Computed values

With B3LYP-D4/C-PCM, we obtain for the second intermediate in the aqueous cleavage of the Ge-Ge bond of Ge(GeH3)(OH)2-GeH3 (a cluster model of germanium) by H2F3⁻ (3 further explicit waters, etchant at 1 mol/L, associative path; at this point: with the bond broken and a new group on the center) an interatomic distance r(Ge-Ge) for the bond to the departing group of 4.078 Å, a d(Ge–F) of the new bond of 1.789 Å and an angle between the newly formed bond and the leaving-group bond of 148 degrees.
With B3LYP-D4/C-PCM, we obtain for the first intermediate in the aqueous cleavage of the Ge-Ge bond of GeH(OH)2-GeH3 (a cluster model of germanium) by HF (3 further explicit waters, etchant at 1 mol/L, associative path; at this point: adduct) an interatomic distance r(Ge-Ge) for the bond to the departing group of 2.434 Å, a d(Ge–F) of the new bond of 1.994 Å and an angle between the newly formed bond and the leaving-group bond of 89 degrees.
Calculations on the transition state in the aqueous cleavage of the Ge-Ge bond of GeH(GeH3)(OH)-GeH3 (a cluster model of germanium) by HF (3 further explicit waters, etchant at 1 mol/L, direct path with no adduct; at this point: Ge-F forms, Ge-Ge breaks and 2 H transfers) with B3LYP-D4/C-PCM yield an interatomic distance r(Ge-Ge) for the bond to the departing group of 3.851 Å, a magnitude of the imaginary vibrational frequency of 656 cm⁻¹, an internuclear distance of the nascent Ge–F bond of 1.821 Å and an angle between the incoming and leaving groups at the reaction center of 175 degrees.
With B3LYP-D4/C-PCM, we obtain for the second intermediate in the aqueous cleavage of the Ge-Ge bond of GeH(GeH3)F-GeH3 (a cluster model of germanium) by HF (3 further explicit waters, etchant at 1 mol/L, associative path; at this point: with the bond broken and a new group on the center) an interatomic distance r(Ge-Ge) for the bond to the departing group of 5.442 Å.